First-principles data

Formula; Space group; System; Functional; Remark; Formation energy per atom [eV/atom]; measured
Ga4Al2As3NP2; C2; -; PBEsol+D3(BJ); doubtful: it includes the strain energy of another functional's geometry; -0.3; -
TaSnSe₄; P2/m; 2D sheet, 1-layer; MACE-MPA-0 (machine-learned potential); doubtful: it includes the strain energy of another functional's geometry; -0.6; -
ordered CoGe₀.₅Si₀.₅; P2₁; -; DFT (PBE); doubtful: it includes the strain energy of another functional's geometry; -0.4; -
TaWSe₄; C2/m; -; SevenNet-0 (machine-learned potential); doubtful: it includes the strain energy of another functional's geometry; -0.7; -
tantalum disulfide; R-3m; -; PBE+D3(BJ); -; -1.1; TaS2 (hexagonal): formation enthalpy = -354 kJ/mol, or -1.223 eV/atom (298 K)
Nb₂W₂S₅Te₃; Cm; -; DFT-LDA; doubtful: it includes the strain energy of another functional's geometry; -0.8; -
Mg₃As₂P₄; P-43m; -; PET-MAD-S 1.6 (machine-learned potential); -; -0.1; -
Ni₃AgZn₄; Cmmm; -; MACE-MPA-0 (machine-learned potential); -; -0.2; -